Relaxed structures from a DFT study of an O vacancy near the interface of amorphous SiO2 on monolayer MoS2

They can include metastable forms and reference structures, such as a clean host or a free molecule. Learned potentials proposed many of the starting structures, and made any amorphous part.

A periodic cell (H16Mo32O171S64Si82), relaxed in HSE06+D3(BJ):
365
Lattice="12.6898 10.9897 0 -12.6898 10.9897 0 0 0 22.2049" pbc="T T T"
S -0.838 2.831 1.532
S 2.331 2.839 1.529
S -5.595 5.566 1.549
S -2.417 5.573 1.546
S 0.751 5.583 1.544
S 3.921 5.576 1.544
S -7.18 8.316 1.543
S -4.004 8.322 1.542
S 5.508 8.322 1.547
S 8.686 8.327 1.537
S -11.945 11.07 1.532
S -8.772 11.071 1.525
S -5.597 11.068 1.531
S -2.419 11.061 1.536
S 7.088 11.07 1.542
S 10.265 11.063 1.531
S -7.176 13.821 1.529
S -4.002 13.811 1.533
S -0.83 13.814 1.538
S 2.337 13.82 1.548
S 5.51 13.817 1.548
S 8.681 13.813 1.54
S -5.593 16.557 1.54
S -2.412 16.558 1.54
S 0.756 16.564 1.544
S -0.841 19.303 1.541
S -0.842 8.316 1.554
S 2.346 8.323 1.586
S 0.751 11.068 1.552
S 3.918 11.072 1.55
S 3.923 16.558 1.55
S 2.347 19.304 1.571
Mo 0.75 1.913 3.066
Mo -4.003 4.652 3.08
Mo -0.835 4.66 3.076
Mo 2.336 4.66 3.08
Mo -5.587 7.405 3.076
Mo -2.427 7.403 3.085
Mo 0.744 7.404 3.093
Mo 3.93 7.396 3.09
Mo 7.106 7.403 3.069
Mo -4.014 10.149 3.071
Mo 8.677 10.148 3.072
Mo -10.356 10.164 3.073
Mo -7.187 10.16 3.069
Mo -0.838 10.151 3.084
Mo 2.337 10.163 3.098
Mo 5.507 10.158 3.084
Mo -8.769 12.907 3.057
Mo -5.593 12.9 3.069
Mo -2.421 12.896 3.073
Mo 0.752 12.901 3.084
Mo 3.924 12.904 3.084
Mo 7.098 12.9 3.082
Mo 10.268 12.896 3.071
Mo -7.182 15.645 3.074
Mo -4.002 15.64 3.072
Mo -0.833 15.649 3.075
Mo 2.337 15.648 3.09
Mo 5.508 15.645 3.087
Mo -2.425 18.392 3.075
Mo 0.745 18.392 3.083
Mo 3.929 18.387 3.087
Mo -0.838 21.139 3.07
S -0.831 2.829 4.592
S 2.338 2.822 4.606
S -5.587 5.572 4.617
S -2.423 5.567 4.616
S 0.746 5.568 4.624
S 3.927 5.562 4.621
S -7.173 8.324 4.603
S -4.014 8.322 4.616
S -0.843 8.321 4.626
S 2.339 8.32 4.628
S 5.526 8.312 4.603
S 8.68 8.317 4.61
S -11.944 11.075 4.61
S -8.776 11.092 4.592
S -5.6 11.072 4.607
S -2.438 11.06 4.599
S 0.743 11.075 4.629
S 3.925 11.082 4.624
S 7.098 11.069 4.618
S 10.26 11.057 4.593
S -7.182 13.811 4.606
S -4.006 13.81 4.611
S -0.836 13.824 4.598
S 2.337 13.815 4.625
S 5.513 13.814 4.624
S 8.69 13.809 4.618
S -5.587 16.558 4.607
S -2.424 16.558 4.608
S 0.744 16.564 4.624
S 3.925 16.56 4.628
S -0.842 19.311 4.614
S 2.336 19.319 4.615
H -7.775 9.185 6.712
H 4.873 8.819 6.779
O -1.581 12.367 7.106
O 10.948 12.431 7.119
H -0.694 6.779 7.266
O -7.97 9.955 7.253
H -0.906 17.684 7.271
O 4.573 9.51 7.375
H 10.772 11.54 7.427
H -1.931 11.552 7.471
O -1.622 3.994 7.703
H -2.431 8.324 7.728
O 9.65 9.09 7.739
O -1.761 14.949 7.696
H -2.516 19.263 7.709
O -1.509 6.682 7.763
O -2.983 9.12 7.77
O -1.709 17.62 7.792
O 0.613 2.57 7.878
O 0.604 13.729 7.889
Si -1.022 2.538 8.048
O 7.162 9.834 7.965
Si -1.023 13.554 8.036
O -5.432 9.935 8.064
Si 5.633 10.108 8.43
Si -6.963 10.287 8.462
Si -1.695 5.315 8.638
O 5.271 11.67 8.622
Si 8.371 9.056 8.719
Si -1.905 16.247 8.657
Si -4.253 9.072 8.765
O -7.199 11.846 8.85
O -9.628 12.893 8.841
O 3.084 13.149 8.828
O 7.965 7.546 9.132
O -4.689 7.553 9.116
Si 1.516 2.157 9.167
O -3.185 5.403 9.248
Si 1.529 13.325 9.169
O -3.408 16.293 9.249
O -5.915 5.302 9.485
Si 4.542 12.818 9.474
O 5.481 14.118 9.455
O -7.603 14.399 9.508
O -1.298 2.204 9.627
Si -8.177 12.903 9.573
O -1.303 13.214 9.613
O -6.162 16.441 9.588
O 0.857 0.774 9.745
O -0.463 5.201 9.686
O -7.26 9.351 9.738
O 0.918 11.901 9.718
O -0.709 16.141 9.743
Si -4.548 6.104 9.792
Si -4.705 17.096 9.831
O 5.537 9.382 9.865
O 8.682 9.816 10.105
O -3.921 9.766 10.182
O 4.174 16.234 10.208
O 1.323 3.302 10.315
O 2.055 5.756 10.301
O 1.287 14.448 10.328
Si 5.604 15.5 10.268
Si 5.345 4.713 10.438
O -1.491 10.737 10.409
O 11.143 10.704 10.434
Si -0.541 12.042 10.434
O 1.693 17.013 10.373
Si -0.585 1.007 10.463
Si 0.791 4.801 10.625
O 3.859 7.553 10.665
Si 0.587 15.87 10.665
O 3.638 18.7 10.701
Si 3.478 6.035 11.036
Si -8.178 9.002 10.996
Si 9.64 10.663 11.046
O 4.376 12.451 11.039
Si 3.167 17.207 10.996
Si 4.582 8.915 11.056
Si -2.975 10.682 11.07
O -3.578 12.196 11.144
O 9.085 12.19 11.129
O -8.301 12.603 11.158
O 3.451 10.041 11.326
O -9.222 10.198 11.283
O -4.462 6.064 11.411
O -4.573 17.045 11.445
O -2.004 5.837 11.941
O 5.892 15.349 11.861
O -0.255 1.427 11.992
O -0.233 12.43 11.974
O -6.871 15.353 11.961
O -2.125 16.954 11.993
Si 3.734 11.433 12.105
O -3.51 3.62 12.176
O 0.379 5.019 12.193
Si -8.939 11.521 12.166
O -3.517 14.636 12.188
O 0.202 16.004 12.248
Si -3.446 5.237 12.348
O -7.186 8.805 12.267
O 5.515 8.749 12.375
O -5.689 13.145 12.419
Si -4.069 13.125 12.379
O 7 13.13 12.426
Si 8.618 13.107 12.375
Si -3.528 16.256 12.378
O 0.771 10.037 12.491
O 9.66 10.043 12.545
O 0.768 21.044 12.519
O -2.922 10.092 12.58
O 3.133 16.934 12.602
O 3.239 5.902 12.652
O -0.128 7.588 12.689
O -10.329 12.127 12.709
O 2.368 12.089 12.651
O -0.174 18.603 12.738
Si -0.684 6.077 12.829
Si -11.853 11.635 12.891
Si 0.842 11.617 12.864
Si -0.795 17.121 12.886
Si -6.61 14.272 13.119
Si 6.104 14.308 13.067
O -7.905 11.064 13.329
O 4.769 11.068 13.298
Si 0.74 8.723 13.426
Si -6.879 9.816 13.499
O -5.361 10.335 13.52
Si 0.702 19.739 13.461
Si 5.776 9.825 13.562
O 7.286 10.352 13.601
O 2.244 8.146 13.65
O -3.609 12.324 13.729
O 9.092 12.3 13.716
O 4.72 13.798 13.732
O 2.204 19.161 13.685
Si -3.813 10.704 13.8
Si 8.849 10.686 13.803
O -7.981 13.723 13.782
O -3.688 5.572 13.896
O -3.786 16.555 13.932
Si 2.835 6.677 14.007
Si 2.782 17.678 13.993
O 6.945 14.933 14.312
O 0.418 0.856 14.425
O -1.15 5.932 14.381
O 0.417 11.824 14.397
O -5.776 14.868 14.383
O -1.254 16.974 14.435
O 1.664 5.934 14.873
O 4.177 6.8 14.912
O -7.127 9.03 14.873
O 0.131 9.226 14.857
O 1.626 16.921 14.862
O 4.144 17.779 14.87
O 0.081 20.246 14.882
Si -2.639 6.032 15.028
O 5.481 9.111 14.966
Si -2.749 17.022 15.073
O -3.311 10.091 15.188
O 9.383 10.071 15.178
O 2.887 3.796 15.3
Si -8.562 13.795 15.294
Si 4.165 13.854 15.255
O 2.884 14.793 15.28
O -3.195 7.482 15.463
Si 0.365 10.681 15.54
O -3.331 18.455 15.528
Si 0.292 21.701 15.57
Si -7.856 7.924 15.785
Si 4.83 7.933 15.849
O -9.048 12.349 15.801
O 3.747 12.396 15.79
Si 6.866 14.707 15.913
Si 1.844 4.786 16.005
Si -5.862 14.627 15.981
Si 1.838 15.777 15.991
Si -3.389 8.877 16.243
O 5.296 14.482 16.24
O -2.627 5.027 16.29
Si 9.266 8.891 16.268
O 1.789 10.682 16.288
O -7.428 14.375 16.304
O -2.71 15.997 16.316
O -11.027 10.695 16.412
O -5.027 13.303 16.422
O 7.687 13.377 16.372
O 0.557 3.894 16.474
O 11.789 11.173 16.507
O 0.563 14.881 16.474
O -0.773 11.118 16.553
O -8.991 8.675 16.658
O -5.187 4.947 16.758
O -6.758 7.338 16.838
O 3.675 8.597 16.763
O -5.252 15.858 16.845
O 5.974 7.371 16.866
Si 2.777 11.784 16.922
O -4.808 9.039 17.032
Si -9.986 11.782 16.983
O 7.874 9.123 17.088
O -2.16 8.924 17.267
O 2.441 16.45 17.341
O -2.16 19.895 17.253
O 2.436 5.448 17.363
Si -3.716 4.924 17.48
O -2.975 12.076 17.51
Si -3.765 15.863 17.534
O 9.639 12.085 17.593
O 1.935 12.952 17.642
O 1.917 1.995 17.711
Si -4.218 13.041 17.812
Si 8.43 13.114 17.8
Si 0.689 13.973 17.837
Si 0.65 3.006 17.854
Si -5.997 8.331 17.893
Si 6.701 8.368 17.938
Si -1.439 11.776 17.856
Si 11.193 11.793 17.862
O -9.058 10.993 18.036
O 3.674 10.998 18.004
Si -8.811 9.395 18.098
O -0.679 2.163 18.199
Si 3.872 9.399 18.155
O -0.64 13.142 18.205
O -3.624 3.536 18.294
O -3.623 14.465 18.325
O -3.42 6.143 18.466
O -7.218 9.255 18.485
O -3.461 17.074 18.526
O 5.463 9.252 18.55
O -0.014 8.486 18.729
Si -1.525 9.074 18.741
O 0 19.474 18.7
Si -1.514 20.051 18.722
H -5.772 11.732 18.785
H 6.828 11.862 18.769
O 7.387 12.622 18.929
Si 2.141 16.224 18.933
O 1.007 4.039 19.047
Si 2.115 5.237 18.952
O 11.282 10.662 19.03
O -5.187 12.467 18.967
O 1.082 14.985 19.036
O -9.933 8.756 19.064
O 2.729 8.842 19.146
O -1.408 10.673 19.051
O -5.261 7.741 19.203
O 7.454 7.765 19.231
H 4.073 15.213 19.437
H 3.984 4.134 19.491
O 1.522 6.572 19.603
Si -3.778 7.205 19.631
Si 1.315 8.17 19.616
O 1.494 17.531 19.591
Si 1.331 19.136 19.576
O -2.581 8.305 19.715
O 3.514 15.931 19.734
Si -3.768 18.186 19.657
O -2.551 19.267 19.703
O 3.466 4.889 19.767
O 0.994 19.74 21.026
O -3.862 6.541 21.091
O 0.94 8.735 21.073
O -3.848 17.563 21.134
H -4.668 6.102 21.366
H -4.646 17.11 21.412
H 1.642 19.64 21.73
H 1.597 8.662 21.773
